Be$_{4}$CdS$_{3}$Se$_{2}$(11-20) in R3m (5.4 Å film) was studied in DFT-HSE06, where its CBM depth below vacuum equals 3.4 eV. Within revPBE, ordered InP$_{0.5}$As$_{0.5}$(11-20) in P3m1 (8.4 Å film) is found to have a CBM depth below vacuum of 3.6 eV. The (001) surface of diamond cubic Si in Fd-3m (15.0 Å film, hydrogen-capped) was studied in LAK, where its CBM depth below vacuum equals 3.6 eV. Within DFT-PBE, the (110) face of cubic diamond (C) (20.1 Å film, hydrogen-capped) is found to have a CBM depth below vacuum of 1.0 eV. Within WC, PbSO$_{3}$(010) in P2$_{1}$/m (8.0 Å film) is found to have a CBM depth below vacuum of 3.3 eV. The (0001) surface of Sn in P63/mmc (3.8 Å film, hydrogen-capped) was studied in DFT (LDA), where its CBM depth below vacuum equals 4.2 eV. Within DFT-PBEsol, GaIn$_{2}$AsP$_{2}$(010) in Cc (12.3 Å film) is found to have a CBM depth below vacuum of 4.1 eV. ordered In$_{0.4}$Al$_{0.6}$P$_{0.2}$As$_{0.8}$(010) in Imm2 (8.2 Å film) was studied in DFT-PBE, where its CBM depth below vacuum equals 4.0 eV. Within DFT (LDA), fluorite-type BaCl$_{2}$(111) (16.7 Å film) is found to have a CBM depth below vacuum of 2.0 eV. ordered Ga$_{0.5}$Al$_{0.5}$As(11-20) in P3m1 (6.0 Å film) was studied in WC, where its CBM depth below vacuum equals 4.5 eV. rock-salt PbSe(110) in Fm-3m (11.0 Å film) was studied in DFT-r2SCAN, where its CBM depth below vacuum equals 4.3 eV. In the lab, PbSe (Fm-3m) shows an electron affinity of 4.2 eV. Within DFT-PBE, CuPt-ordered GaP$_{0.5}$As$_{0.5}$(11-20) (9.8 Å film) is found to have a CBM depth below vacuum of 4.2 eV. ordered MgSn$_{0.5}$Si$_{0.5}$N$_{2}$(100) in I-4 (4.7 Å film) was studied in optB88-vdW, where its CBM depth below vacuum equals 3.6 eV. Within WC, cubic GaSb(110) (8.6 Å film) is found to have a CBM depth below vacuum of 4.0 eV. Measurements on the (110) surface of GaSb (F-43m) find an electron affinity of 4.06 eV (single crystal, (110) face, photoelectric threshold minus gap). Within HSE06@PBE, cristobalite-like GeSe$_{2}$(110) in I-42d (6.1 Å film) is found to have a CBM depth below vacuum of 4.1 eV. Within DFT-PBE, the (0001) surface of β-Ge3N4 in P63/m (4.7 Å film) is found to have a CBM depth below vacuum of 5.7 eV. ordered Sn$_{0.5}$Ge$_{0.5}$Se$_{0.5}$Te$_{0.5}$(11-20) in R3m (4.2 Å film) was studied in DFT-r2SCAN, where its CBM depth below vacuum equals 3.8 eV. Within HSE06@PBE, a sheet of MoSSe in P-3m1 (5 layers) (remark: doubtful) is found to have a CBM depth below vacuum of 3.6 eV. Within r²SCAN+D3(BJ), a sheet of rhombohedral Bi2Se3 in R-3m (1 layer) is found to have a CBM depth below vacuum of 5.0 eV. Within revPBE+D3(BJ), a free-standing 2D crystal of Zn$_{2}$PBr in R3m (1 layer) (remark: doubtful) is found to have a CBM depth below vacuum of 3.5 eV. Within DFT (LDA), a free-standing 2D crystal of GeBi$_{2}$Te$_{4}$ in R-3m (1 layer) is found to have a CBM depth below vacuum of 4.5 eV. Within DFT-PBE, t-ZrO$_{2}$(100) (5.4 Å film) is found to have a CBM depth below vacuum of 2.3 eV. Experimentally, ZrO2 (phase not stated) has an electron affinity of 2.5 eV. Within HSE06@PBE, chalcopyrite GaLiSe$_{2}$(110) (4.2 Å film) is found to have a CBM depth below vacuum of 3.1 eV. A free-standing 2D crystal of ordered Mg$_{0.5}$Zn$_{0.5}$Br$_{2}$ in C2/m (1 layer) was studied in PBE+D3(BJ), where its CBM depth below vacuum equals 3.6 eV. Within DFT-HSE06, a free-standing 2D crystal of MgBrI is found to have a CBM depth below vacuum of 2.2 eV. tetragonal HfO$_{2}$(100) (8.9 Å film) was studied in DFT-PBEsol, where its CBM depth below vacuum equals 1.9 eV. Experimentally, HfO2 (phase not stated) has an electron affinity of 2.5 eV. A (110)-oriented film of CsCl (about 8 Å thick, with Ag for the outermost Cs) was studied in DFT-r2SCAN, where its CBM depth below vacuum equals 6.0 eV. Ga$_{3}$As$_{2}$Sb(11-20) in P3m1 (4.1 Å film) was studied in DFT-PBE, where its CBM depth below vacuum equals 3.8 eV. Within HSE06@PBE, Ag$_{2}$BaS$_{2}$(11-20) in P-3m1 (8.8 Å film) is found to have a CBM depth below vacuum of 2.8 eV. Within vdW-DF-cx, the (001) surface of hexagonal La2O3 in P-3m1 (6.0 Å film) is found to have a CBM depth below vacuum of 1.4 eV. Experiment gives La2O3 (P-3m1) an electron affinity of 1.9 eV. Within DFT-r2SCAN, CdCaGeP$_{2}$(11-20) in P6$_{3}$mc (7.9 Å film) is found to have a CBM depth below vacuum of 4.7 eV. AlGaNAs(11-20) in P3m1 (5.3 Å film) was studied in DFT-PBE, where its CBM depth below vacuum equals 4.2 eV.